Simulation summary

DFT (LDA) gives a (311) slab of Rh3Sc (Pm-3m) (5.8 Å film) a calculated bandgap of 0.00 eV. r2SCAN+SOC gives the (11-20) surface of CaCu2As2 (P-3m1) (6.0 Å film) a calculated bandgap of 0.00 eV.